ordered TaSe$_{4}$I$_{0.5}$Cl$_{0.5}$ [P1] by HSE06+D3(BJ) (remark: doubtful: the cells may differ in a second way, such as a distortion that only some of them made, so their differences needn't come from the stated change) => theoretical band gap 0.41 eV
CsICl6 [R-3] by DFT (PBEsol) (remark: doubtful) => electron effective mass 1.17 m0
SiC [P3m1], -1% biaxial strain in the (11-20) plane by MGGAC => direction-averaged hole mass m$_{h}$ (harmonic mean) 0.574 m0; vs experimental value: SiC (6H, P63mc): hole mass 1 m_e (p-type, Hall measurements)
ScTa$_{5}$ [Cmmm], under 1 GPa pressure by DFT (r2SCAN) => volume 18.6 Å³/atom
Sr3Pd3Ga2Sn [Ima2] by DFT (PBEsol) => N(E) within ~0.4 eV of E$_{F}$ 0.497 states/eV per atom, total energy with respect to the Amm2-ordered phase -0.945 meV/atom
ordered LaGaZn$_{0.5}$Cd$_{0.5}$ [P-3m1] by r2SCAN+rVV10 => ΔE$_{f}$ -0.57 eV/atom
SrLaBiZrO6 [R3] by DFT (PBEsol) => threshold energy for strong absorption (10 per micrometer) 3.814 eV, reflectance R at λ = 589 nm 16.81 %, n at 589 nm 2.390, extinction coefficient at 589 nm 0.000, n at 193 nm 2.032, extinction coefficient at 193 nm 1.676
KFeO$_{6}$Br [P312], under 5 GPa pressure by DFT (r2SCAN) => largest on-site spin moment 1.790 μ_B
ScFe$_{2}$CoC [P4/mmm] by rVV10 (remark: doubtful: it includes the strain energy of another functional's geometry) => ΔE$_{f}$ -0.21 eV/atom
MnCo$_{3}$Pd$_{2}$Ni$_{2}$ [P-4m2] by DFT (LDA) => N(E) within ~0.2 eV of E$_{F}$ 1.104 states/eV per atom, degree of spin polarisation around E$_{F}$ -32.57 %, polycrystalline shear modulus in the Voigt-Reuss-Hill approximation 98.49 GPa, Hill Young's modulus E$_{H}$ 256.6 GPa, elastic constant C$_{11}$ 296.3 GPa, elastic constant C$_{12}$ 183.9 GPa
C$_{10}$H$_{10}$O$_{2}$S$_{2}$ [C2/c], biaxially strained by +0.75% in the (010) plane by DD-r2SCANH => theoretical direct gap E$_{g}$,dir 6.447 eV
ytterbium(II) iodide (YbI$_{2}$) [Pnnm], +5.4% shear deformation between [001] and [100] by EV93 => threshold energy for strong absorption (10 per micrometer) 5.037 eV, reflectance R at λ = 589 nm 11.31 %, n at 589 nm 2.014, extinction coefficient at 589 nm 0.000, n at 193 nm 2.391, extinction coefficient at 193 nm 1.594
ordered PbZnSe$_{0.5}$Te$_{1.5}$ [P-4m2] by hybrid DFT (HSE06) => theoretical direct gap E$_{g}$,dir 1.423 eV, direction-averaged hole mass m$_{h}$ (harmonic mean) 0.430 m0
cesium lead tribromide (CsPbBr$_{3}$) [R-3c] by DFT (PBEsol) => theoretical direct gap E$_{g}$,dir 1.749 eV
Fe$_{5}$Pb [P4/mmm], FM spin arrangement by vdW-DF => N(E) within ~0.4 eV of E$_{F}$ 0.830 states/eV per atom, degree of spin polarisation around E$_{F}$ -28.23 %, largest on-site spin moment 2.570 μ_B
KLaCl$_{4}$ [P4/mmm], keeping the KLaBr$_{4}$ lattice by LDA+SOC => polycrystalline shear modulus in the Voigt-Reuss-Hill approximation 10.70 GPa, Hill Young's modulus E$_{H}$ 25.91 GPa, elastic constant C$_{11}$ 42.11 GPa, elastic constant C$_{12}$ 17.15 GPa, elastic constant C$_{13}$ 1.67 GPa
LaV2O6 [C2/m], +1.5% biaxial strain in the (010) plane by DFT (PBEsol) => cell parameter a 10.90 Å, unit-cell parameter b 3.791 Å, cell parameter along the c axis 6.990 Å, crystallographic density D$_{x}$ 4.010 g/cm3, nearest-neighbor distance averaged over all atoms 1.814 Å, shortest center-to-vertex distance in the V coordination polyhedron 1.645 Å
ordered KTe$_{0.75}$Se$_{0.25}$ [Pm] by DFT (r2SCAN) => ΔE$_{f}$ -1.02 eV/atom
Ag$_{2}$ZnSiSTe$_{3}$ [Cm] by DFT (r2SCAN) => crystallographic density D$_{x}$ 5.497 g/cm3, nearest-neighbor distance averaged over all atoms 2.430 Å, cell parameter a 8.206 Å, unit-cell parameter b 8.416 Å, cell parameter along the c axis 7.505 Å, cell angle beta (conventional cell) 122.4 degrees
Ca$_{5}$Pb$_{4}$Al [P4/mmm], under 2 GPa pressure by DFT (r2SCAN) => N(E) within ~0.2 eV of E$_{F}$ 0.345 states/eV per atom
NiSi2P3 [Cm] by DFT (PBEsol) => ΔE$_{f}$ -0.26 eV/atom
Sc$_{4}$SbS$_{3}$ [Pmm2] by hybrid DFT (HSE06) => volume 19.9 Å³/atom
ordered GeS$_{0.25}$Se$_{0.75}$ [Cmmm] by DFT (r2SCAN) => ΔE$_{f}$ -0.13 eV/atom
GdAuOSe [P4/nmm] by PBEsol+U => total magnetic moment per atom 1.75 Bohr magnetons per atom